Simulation summary

## bare Al(111) surface, N atom (bonded to 2 C and Sn; one of 2 alike) of intact adsorbed Sn(NMe2)4, surface coverage 0.91 nm⁻²
r2SCAN on r2SCAN+rVV10 geometries results
remark: partly dissociated, with a bond stretched by over 18%; at best metastable, as a reacted form is lower; a charge-transfer final state, so the main line may lie higher
Bader charge of N (with the core hole, counting its charge): -1.19 e
adsorbate's gain of Bader electrons with the core hole (which overstates the charge transfer): 0.62

## zinc blende ZnSe (F-43m, no. 216), N-vacancy pair (N_Se–V_Se), charge +1, atom: N with 4 Zn at 1.91 to 1.99 Å, part of the defect
DFT-r2SCAN results
Bader charge of N (ground state): -1.44 e

## (101)-oriented α-cristobalite SiO2 with surface concentrations of 2.4 × 10¹⁴ OSi(CH3)3/cm² and 2.4 × 10¹⁴ OH/cm², N atom (in a molecule with no bond to the surface; bonded to H, C and N; donating an H bond to O) of intact adsorbed 1,2,4-triazole, surface coverage 0.61 nm⁻²
r2SCAN on r2SCAN+rVV10 geometries results
remark: one of several forms of this termination
Bader charge of N (ground state): -0.90 e
Bader charge of N (with the core hole, counting its charge): -0.97 e
adsorbate's gain of Bader electrons with the core hole (which overstates the charge transfer): 0.11

## pristine monoclinic HfO2(-111), N atom (bonded to 2 C and Si) of intact adsorbed SiH(NMe2)3, surface coverage 0.76 nm⁻²
r2SCAN on r2SCAN+rVV10 geometries results
Bader charge of N (ground state): -1.51 e
Bader charge of N (with the core hole, counting its charge): -1.31 e
adsorbate's gain of Bader electrons with the core hole (which overstates the charge transfer): 0.17

## β-Si3N4(0001) surface with 6.0 NH2 and 6.0 NH groups per nm², surface N atom (bonded to H and Si, and to Sb of the adsorbate; accepting an H bond from N, donating an H bond to N; level with the adsorbate-free surface's top heavy atom) beside the adsorbed product of the step N-H* + Sb(NMe2)3 → N-Sb(NMe2)2* + HNMe2, surface coverage 0.67 nm⁻²
r2SCAN on r2SCAN+rVV10 geometries results
remark: the product may have lower forms; less sure, as electrons probably drifted into a level that the hole pulls down
Bader charge of N (with the core hole, counting its charge): -1.46 e

## GaN(10-10) with 1 ML of NH2 on Ga and 1 ML of H on N (1 ML = one per top-layer atom of that element), surface N atom (bonded to 2 H and Ga, and to Hf of the adsorbate; 0.1 Å above the adsorbate-free surface's top heavy atom; one of 2 alike) beside intact adsorbed HfCl4, surface coverage 1.01 nm⁻²
r2SCAN on r2SCAN+rVV10 geometries results
Bader charge of N (ground state): -1.40 e
Bader charge of N (with the core hole, counting its charge): -1.34 e

## hafnon (hafnium silicate), N-P pair (N_O–P_Si), charge 0, atom: N with 1 P at 1.55 Å and 2 Hf at 2.11 to 2.21 Å, part of the defect
DFT-r2SCAN results
Bader charge of N (ground state): -1.91 e

## wurtzite AlN (P63mc), Y on Al's site next to interstitial H, charge -1
DFT-r2SCAN results
Bader charge of N (one atom 3.4 Å from the defect's centre): -2.40 e
Bader charge of Al (one atom 3.5 Å from the defect's centre): 2.40 e
Bader charge of N (one atom 4.1 Å from the defect's centre): -2.39 e

## orthorhombic Hf0.5Zr0.5O2 sandwiched between two TiN(111) electrodes with 5.6 extra O/nm², N atom (bonded to 6 Ti at 2.05 to 2.11 Å; 3.0 Å from the defect's centre; 1.1 Å into the electrode from the electrode's outer plane that the polarization points towards) at F on N's site (1.0 Å into the electrode from the electrode's outer plane that the polarization points towards) in a stack
DFT-r2SCAN results
remark: one small model of the interface; the oxide has a head-to-head domain wall
Bader charge of N (ground state): -1.95 e

## hydroxylated (-111) surface of monoclinic ZrO2 with 4.5 bridging OH groups per nm², N atom (bonded to 2 H and C, and to Zr of the surface; donating an H bond to O) of intact adsorbed (3-aminopropyl)triethoxysilane, surface coverage 0.75 nm⁻²
r2SCAN on r2SCAN+rVV10 geometries results
remark: a bond of the surface opens
Bader charge of N (ground state): -1.27 e
Bader charge of N (with the core hole, counting its charge): -1.28 e
adsorbate's gain of Bader electrons with the core hole (which overstates the charge transfer): 0.19

## hydroxyl-covered α-Al2O3(0001) bearing 5.1 bridging and 5.1 terminal OH per nm², N atom (in NH4, which has no bond to the surface; bonded to 4 H; donating 5 H bonds to O) of reacted NH3 (turned into NH4 (with H from the slab, with no bond to the surface)), surface coverage 0.73 nm⁻²
r2SCAN on r2SCAN+rVV10 geometries results
remark: other products may be lower
Bader charge of N (ground state): -1.35 e
Bader charge of N (with the core hole, counting its charge): -1.42 e
adsorbate's gain of Bader electrons with the core hole (which overstates the charge transfer): 0.22

## bare Pd(111) surface, N atom (bonded to 2 C and Si, and to Pd of the surface; one of 2 alike) of intact adsorbed SiMe2(NMe2)2, surface coverage 0.95 nm⁻²
r2SCAN on r2SCAN+rVV10 geometries results
Bader charge of N (ground state): -1.41 e
Bader charge of N (with the core hole, counting its charge): -1.29 e
adsorbate's gain of Bader electrons with the core hole (which overstates the charge transfer): 0.48

## bare TiN(100), surface N atom (bonded to 5 Ti, and to Si of the adsorbate; 0.3 Å above the adsorbate-free surface's top heavy atom) beside intact adsorbed Si(nPr)(OMe)3, coverage 0.56 per nm²
r2SCAN on r2SCAN+rVV10 geometries results
Bader charge of N (ground state): -2.00 e
Bader charge of N (with the core hole, counting its charge): -1.61 e

## bare Cu(111) surface, N atom (bonded to H and 2 C, and to Cu of the surface) of intact adsorbed HNEt2, surface coverage 1.14 nm⁻²
r2SCAN on r2SCAN+rVV10 geometries results
Bader charge of N (ground state): -1.13 e
Bader charge of N (with the core hole, counting its charge): -1.19 e
adsorbate's gain of Bader electrons with the core hole (which overstates the charge transfer): 0.41

## wurtzite (B4) ZnO with a bare (10-10) surface, N atom (in C2H6N; bonded to 2 C, and to 2 Zn of the surface) of the adsorbed product of the step Sn(NMe2)4 → Sn(NMe2)3* + NMe2*, surface coverage 0.75 nm⁻²
r2SCAN on r2SCAN+rVV10 geometries results
remark: the product may have lower forms
Bader charge of N (ground state): -1.19 e
Bader charge of N (with the core hole, counting its charge): -1.18 e
adsorbate's gain of Bader electrons with the core hole (which overstates the charge transfer): 0.36

## additional N atom in a-Mo2C, one supercell, lowest-energy site, Mo at 1.98, 2.00, 2.10, 2.11 and 2.20 Å
DFT-r2SCAN results
remark: a learned potential made the glass
Bader charge of N: -1.41 e
rough partial volume of N: 4.9 Å³
largest displacement of a host atom (one of Mo): 0.40 Å

## Ni2Al3 (P-3m1), interstitial N, most stable site, N next to 4 Al, host Ni displaced off the lattice sites
DFT-r2SCAN results
Bader charge of N: -2.38 e
Bader volume of N: 17.0 Å³

## bare W(110) surface, N atom (bonded to 3 F, and to W of the surface) of intact adsorbed NF3, surface coverage 0.88 nm⁻²
r2SCAN on r2SCAN+rVV10 geometries results
remark: at best metastable, as a reacted form is lower
Bader charge of N (ground state): 0.70 e
Bader charge of N (with the core hole, counting its charge): 0.25 e
adsorbate's gain of Bader electrons with the core hole (which overstates the charge transfer): 1.06

## zinc blende gallium phosphide, N-O pair (N_P–O_P), charge -1, atom: N with 4 Ga at 2.01 to 2.08 Å, part of the defect
DFT-r2SCAN results
Bader charge of N (ground state): -1.36 e

## bare TiO2 anatase (101) surface, N atom (in C6H14N; bonded to 2 C, and to Ti of the surface) of the adsorbed product of the step SiH3* → SiH2* + H* (earlier: SiH3(NiPr2) dissociates at its bond to NiPr2), surface coverage 0.86 nm⁻²
r2SCAN on r2SCAN+rVV10 geometries results
remark: the product may have lower forms
Bader charge of N (ground state): -1.17 e
Bader charge of N (with the core hole, counting its charge): -1.16 e
adsorbate's gain of Bader electrons with the core hole (which overstates the charge transfer): 0.47

## structurally distorted (100)-oriented cubic TaN with a bare surface, surface N atom (bonded to 4 Ta, and to Si of the adsorbate; 0.4 Å above the adsorbate-free surface's top heavy atom) beside intact adsorbed SiH2I2, surface coverage 0.65 nm⁻²
r2SCAN on r2SCAN+rVV10 geometries results
remark: the thin slab distorts; the surface is metastable, as it has a lower form; at best metastable, as a reacted form is lower
Bader charge of N (ground state): -1.93 e
Bader charge of N (with the core hole, counting its charge): -1.58 e